Computed values

compound; case; theory; remark; O 1s XPS binding energy shift (initial-state approximation) referenced to the mean of all O sites in the defect-free film [eV]; initial-state contribution to the O 1s binding energy shift, referenced to the same atom with no defect present [eV]
amorphous form of In2O3; "O atom (bonded to 4 In; to 3 In without the defect; 2.96 Å from the defect) at an O vacancy holding one H (charge -1; as H on metal; the missing O was bonded to 3 In; nearest metals In at 2.1 Å, In at 2.4 Å, In at 2.5 Å, In at 3.2 Å and In at 3.6 Å)"; r²SCAN; "not checked against measurements; a learned potential made the glass; it may ionize in a larger cell; metals trap two of the electrons, and in HSE06 such forms are almost never as stable as charge +1; includes a lasting rearrangement of the glass; without the cell's charged background, about 0.2 eV higher per unit of positive charge; with the core hole its sign may differ"; 0.48; -0.29
amorphous In-Ga-Zn-O (In:Ga:Zn = 1:3:6); "O atom (bonded to 1 Ga and 2 Zn; 3.25 Å from the defect) at an O vacancy holding one H (charge -1; as H on metal; the missing O was bonded to 1 In and 2 Zn; nearest metals Zn at 1.8 Å, In at 2.1 Å, Zn at 2.8 Å, Zn at 2.8 Å and Zn at 3.0 Å)"; r²SCAN; "not checked against measurements; a learned potential made the glass; it may ionize in a larger cell; metals trap two of the electrons, and in HSE06 such forms are almost never as stable as charge +1; without the cell's charged background, about 0.2 eV higher per unit of positive charge; with the core hole its sign may differ"; -0.31; -0.06
amorphous In-Ga-Zn-O (In:Ga:Zn = 4:2:3); "O atom (bonded to 2 Ga and 2 Zn; 3.75 Å from the defect) at interstitial H (charge -1; as a hydroxyl; nearest metals In at 2.6 Å, In at 2.7 Å, In at 2.8 Å, In at 2.8 Å and Zn at 3.1 Å)"; r²SCAN; "not checked against measurements; a learned potential made the glass; it may ionize in a larger cell; metals trap two of the electrons, and in HSE06 such forms are almost never as stable as charge +1; includes a lasting rearrangement of the glass; without the cell's charged background, about 0.2 eV higher per unit of positive charge; with the core hole its sign may differ"; 0.54; -0.10
amorphous In-Zn mixed oxide with a molar In-to-Zn ratio of 1:1; "O atom (bonded to 3 In and 1 Zn; 2.49 Å from the defect) at an O vacancy holding one H (charge -1; as H on metal; the missing O was bonded to 4 In; nearest metals In at 1.9 Å, In at 2.1 Å, In at 2.3 Å, In at 2.6 Å and Zn at 3.1 Å)"; r²SCAN; "not checked against measurements; a learned potential made the glass; it may ionize in a larger cell; metals trap two of the electrons, and in HSE06 such forms are almost never as stable as charge +1; without the cell's charged background, about 0.2 eV higher per unit of positive charge; with the core hole its sign may differ"; 0.23; 0.13